First-principles data

gas-phase reaction SnBr3 → SnBr2 + Br / a collision-limit estimate on r2SCAN-D4//PBE0-D3(BJ) (remark: not checked against measurements) / upper bound on log10(k∞/s⁻¹) at 200 °C -1.3 / upper bound on log10(k∞/s⁻¹) at 300 °C 1.8 / upper bound on log10(k∞/s⁻¹) at 400 °C 4.0
gas-phase reaction HfCl4(OH2) → HfCl4 + H2O / a collision-limit estimate on ωB97M-V//PBE0-D3(BJ) (remark: not checked against measurements) / upper bound on log10(k∞/s⁻¹) at 200 °C 9.3 / upper bound on log10(k∞/s⁻¹) at 300 °C 10.4 / upper bound on log10(k∞/s⁻¹) at 400 °C 11.2
gas-phase reaction AlH2(OiPr) → AlH(OiPr) + H / a collision-limit estimate on ωB97M(2)//PBE0-D3(BJ) (remark: not checked against measurements) / upper bound on log10(k∞/s⁻¹) at 200 °C -22.5 / upper bound on log10(k∞/s⁻¹) at 300 °C -15.7 / upper bound on log10(k∞/s⁻¹) at 400 °C -10.8
the gas-phase reaction AlPhCl2 → AlCl2 + Ph / a collision-limit estimate on r2SCAN-D4//PBE0-D3(BJ) (remark: not checked against measurements) / upper bound on log10(k∞/s⁻¹) at 200 °C -20.4 / upper bound on log10(k∞/s⁻¹) at 300 °C -13.4 / upper bound on log10(k∞/s⁻¹) at 400 °C -8.5